- Ge on Si's site near the interface of SiO2 on Si0.75Ge0.25(001) strained to Si, 5.8 Å from interface 1 in a-SiO2, coordinated by 4 O: HISS (remark: one site in one model; shallow levels aren't counted) thermodynamically stable charge state for all Fermi levels in the Si0.75Ge0.25 gap 0.00 e